{"compound": "AgCuCl6", "space_group": "R-3", "system": "at 3 GPa", "method": "SCAN+rVV10", "electronic density of states near the Fermi level (within about 0.2 eV) [states/eV per atom]": 0.803}
{"compound": "Ni₄Rh₅", "space_group": "C2/m", "method": "DFT (PBEsol)", "electronic density of states near the Fermi level (within about 0.2 eV) [states/eV per atom]": 1.746, "maximum site-projected spin moment [μB]": 0.383}
{"compound": "AuRh₇", "space_group": "Fm3̄m", "method": "BLYP", "electronic density of states near the Fermi level (within about 0.2 eV) [states/eV per atom]": 1.812}
{"compound": "Ni3In", "space_group": "P63/mmc", "system": "at 12 GPa", "method": "r2SCAN meta-GGA", "electronic density of states near the Fermi level (within about 0.2 eV) [states/eV per atom]": 0.815, "spin polarization ratio near the Fermi energy [%]": -63.62, "maximum site-projected spin moment [μB]": 0.307}
{"compound": "Ni₂RhCo₇", "space_group": "P3m1", "method": "r2SCAN meta-GGA", "electronic density of states near the Fermi level (within about 0.2 eV) [states/eV per atom]": 0.768, "spin polarization ratio near the Fermi energy [%]": -60.74, "maximum site-projected spin moment [μB]": 1.973}
{"compound": "Ti4AlGa", "space_group": "Cmmm", "system": "on the lattice of V4AlGa", "method": "r2SCAN meta-GGA", "electronic density of states near the Fermi level (within about 0.2 eV) [states/eV per atom]": 0.831}
{"compound": "WRe2S4Se2", "space_group": "P-6m2", "method": "rev-vdW-DF2", "electronic density of states near the Fermi level (within about 0.2 eV) [states/eV per atom]": 0.657}
{"compound": "Hf2NbMo3", "space_group": "R-3m", "method": "mBEEF", "electronic density of states near the Fermi level (within about 0.2 eV) [states/eV per atom]": 0.594}
{"compound": "Ta₃MnB₄", "space_group": "Pmm2", "system": "on the lattice of TiTa3B4", "method": "r2SCAN meta-GGA", "electronic density of states near the Fermi level (within about 0.2 eV) [states/eV per atom]": 0.266, "spin polarization ratio near the Fermi energy [%]": 30.98, "maximum site-projected spin moment [μB]": 2.924}
{"compound": "Al₅NAs₂Bi₂", "space_group": "R3m", "method": "r2SCAN+D4", "electronic density of states near the Fermi level (within about 0.2 eV) [states/eV per atom]": 0.154}
{"compound": "Al₂Ti", "space_group": "Cmcm", "method": "DFT (PBEsol)", "electronic density of states near the Fermi level (within about 0.2 eV) [states/eV per atom]": 0.723}
{"compound": "TiTaNbMo6", "space_group": "P312", "system": "+1.5% biaxial strain in the (0001) plane, other dimensions held", "method": "v2-sregTM", "electronic density of states near the Fermi level (within about 0.2 eV) [states/eV per atom]": 0.756}
{"compound": "TiNi austenite", "method": "r2SCAN-L", "electronic density of states near the Fermi level (within about 0.2 eV) [states/eV per atom]": 1.380, "average Fermi velocity [10⁵ m/s]": 3.363}
{"compound": "BiNiZr₂P", "space_group": "P6₃/mmc", "method": "vdW-DF3-opt2", "electronic density of states near the Fermi level (within about 0.2 eV) [states/eV per atom]": 0.824}
{"compound": "Fe₄TaHf₃", "space_group": "P4/mmm", "method": "PBEsol+SOC", "electronic density of states near the Fermi level (within about 0.2 eV) [states/eV per atom]": 0.603, "maximum site-projected spin moment [μB]": 0.638, "largest single-atom μ_orb (magnitude) [μB]": 0.019}
{"compound": "Pd5Au4", "space_group": "C2/m", "method": "MS0", "electronic density of states near the Fermi level (within about 0.2 eV) [states/eV per atom]": 1.049}